## Cd<sub>5</sub>HgSTe<sub>5</sub> (P3m1)
optB86b-vdW results
remark: doubtful: it includes the strain energy of another functional's geometry
enthalpy of formation: -0.34 eV/atom

## cesium ozonide (CsO<sub>3</sub>) (P2<sub>1</sub>)
MS1 results
remark: doubtful: it includes the strain energy of another functional's geometry
enthalpy of formation: -0.60 eV/atom

## intermetallic CrPb<sub>2</sub> (I4/mmm)
r²SCAN results
remark: not the ground state
enthalpy of formation: 0.25 eV/atom

## intermetallic WRh<sub>4</sub> (I4/m)
AM05 results
enthalpy of formation: -0.16 eV/atom

## VWSe<sub>2</sub>Te<sub>2</sub> (P3m1)
HSE06 results
remark: doubtful: it includes the strain energy of another functional's geometry
enthalpy of formation: -0.50 eV/atom

## Al2B3N4Sb (Imm2)
PBEsol results
enthalpy of formation: -0.44 eV/atom

## In<sub>2</sub>Ga<sub>2</sub>As<sub>3</sub>P (C2)
PBEsol results
enthalpy of formation: -0.26 eV/atom

## calcium rhodium nickel germanide CaRhNiGe<sub>2</sub> (I-4m2)
SOGGA results
enthalpy of formation: -0.67 eV/atom

## sodium gold barium telluride NaAuBaTe<sub>2</sub> (P2/c)
r²SCAN+rVV10 results
remark: doubtful: it includes the strain energy of another functional's geometry
enthalpy of formation: -1.17 eV/atom

## Cd<sub>4</sub>MgSTe<sub>4</sub> (R3m)
r²SCAN results
enthalpy of formation: -0.69 eV/atom

## intermetallic Ti<sub>5</sub>Ir<sub>3</sub> (P4/mmm)
vdW-DF-C09 results
enthalpy of formation: -0.79 eV/atom

## Mo2RhIr (Pmmm)
PET-OMAD-S (machine-learned potential) results
enthalpy of formation: -0.24 eV/atom

## titanium zinc indium phosphide Ti<sub>4</sub>ZnInP<sub>2</sub> (P-6m2)
r²SCAN results
enthalpy of formation: -0.72 eV/atom

## barium magnesium oxide Ba<sub>2</sub>MgO<sub>3</sub> (P-3m1)
HSE06 results
enthalpy of formation: -2.38 eV/atom

## double perovskite Ba<sub>2</sub>ScSbO<sub>6</sub>
PBEsol results
enthalpy of formation: -2.78 eV/atom

## InPS (P21/m)
PBEsol results
enthalpy of formation: -0.30 eV/atom